Computed values

DFT (LDA) predicts that sodium scandium tetrafluoride (P-6, hexagonal) (+2% biaxial strain parallel to (11-20), zero out-of-plane strain) (remark: doubtful) has an electron effective mass of 7.59 m_0.
DFT-PBE gives ordered In0.75Al0.25As (Cm, monoclinic) (Cm configuration, 46% heteroatomic pairs) a mean atomic volume of 27.9 Å^3/atom.
DFT-PBEsol predicts that Y2GeO5 (C2/c) (+2.4% biaxial strain in the (100) plane) has a hole eff. mass (directional harmonic avg.) of 1.684 m_0, an energy difference ΔE with respect to the unstrained lattice of 5.471 meV per atom and a mean in-plane normal stress in the tension-positive convention of 2.792 GPa.
SevenNet-0 (machine-learned potential) gives La2GaAlO6 (C2/m) a mean atomic volume of 11.7 Å^3/atom.